Simulation summary

| Compound | Space group | Method | Remark | Result |
|---|---|---|---|---|
| Y3Ti2Al9 | #71 | r2SCAN meta-GGA | - | elastic stiffness constant C11 170 GPa; elastic stiffness constant C12 64.4 GPa; elastic stiffness constant C13 47.3 GPa; elastic stiffness constant C22 136 GPa; elastic stiffness constant C23 52.6 GPa; elastic stiffness constant C33 151 GPa |
| SrAuF4 | #140 | r2SCAN meta-GGA | - | CBM effective mass 43.00 m_e |
| BaIn4Ge2 | #136 | r2SCAN meta-GGA | - | main component V_zz of the EFG tensor at Ba -2.57 ×10²¹ V/m²; EFG asymmetry (Ba) 0.14; Ba quadrupolar coupling magnitude 14.7 MHz; highest zero-field quadrupole resonance frequency of the Ba nuclei 7.36 MHz; main component V_zz of the EFG tensor at In -4.18 ×10²¹ V/m²; EFG asymmetry (In) 0.14 |
| Na2ZrMo3O12 | #15 | r2SCAN meta-GGA | - | CBM effective mass 4.80 m_e |
| V2Rh5Ir | #38 | r2SCAN meta-GGA | - | V/N 13.5 Å3/atom |
| Cs5At2Cl3 | #12 | r²SCAN+rVV10 | - | V/N 49.3 Å3/atom |
| K3NbO(PO4)2 | P21/c | r²SCAN+SOC | - | valence-band spin splitting 0.00 meV; spin-splitting coefficient α_VB 0.00 eV Å; spin splitting Δ_CB 0.00 meV; CB spin-splitting coefficient α 0.00 eV Å |
| La2Zr2O5S2 | #139 | r2SCAN meta-GGA | - | slope of E_g versus pressure -16.0 meV/GPa; calculated volumetric deformation potential of the energy gap 2.05 eV; calculated hydrostatic deformation potential of the lowest direct gap (dE/d ln V) 2.03 eV; bulk modulus 128 GPa |
| TiVPt2 | #123 | r2SCAN meta-GGA | - | mean Bader charge on titanium atoms 1.49 e; mean Bader charge on vanadium atoms 1.07 e; mean Bader charge on platinum atoms -1.28 e |
| CaY2Sn9 | #123 | r2SCAN meta-GGA | - | calculated energy gap 0.00 eV |
| Fr2VSe3 | #63 | r²SCAN+rVV10 | - | μ_0M 0.056 T |
| CsPbCrF6 | #74 | r²SCAN+U shifted to the HSE06 gap | - | lowest photon energy with direct absorption coefficient α_dir ≥ 1 μm⁻¹ 5.88 eV; calculated excess of the optical onset over the energy gap 1.06 eV; lowest photon energy with direct absorption coefficient α_dir ≥ 10 μm⁻¹ 6.88 eV; linear absorption coefficient (direct transitions, 589 nm) 0.00 per μm; ideal PCE at 0.5 μm absorber thickness (direct transitions only) 0.0 % |
| Y4Bi3P | #65 | r²SCAN+rVV10 | - | optical absorption per unit volume of a small spherical particle in water between 400 and 700 nm 11 μm²/μm³; optical absorption per unit volume of a small spherical particle in water between 700 and 1350 nm 5.1 μm²/μm³ |
| EuAl2O(BO3)2 | #155 | r2SCAN meta-GGA | - | europium 5d occupation number per atom 0.7; VBM-referenced center of mass of the occupied Eu 5d partial DOS -7.19 eV; europium 4f occupation number per atom 7.0; VBM-referenced center of mass of the occupied Eu 4f partial DOS -0.04 eV; aluminum 3p occupation number per atom 0.7; VBM-referenced center of mass of the occupied Al 3p partial DOS -7.85 eV |
| Al2CrCl8 | #29 | r²SCAN+U+rVV10 | - | formation energy per atom -1.64 eV atom⁻¹ |
| TbGa2 | #191 | r2SCAN meta-GGA | metallic, and in good metals electrons carry most of the heat | B/G ratio 1.30; v_l 4.61 km/s; shear wave velocity 2.84 km/s; average sound velocity 3.14 km/s; θ_D 339 K; minimum lattice thermal conductivity κ_min 0.76 W m⁻¹ K⁻¹ |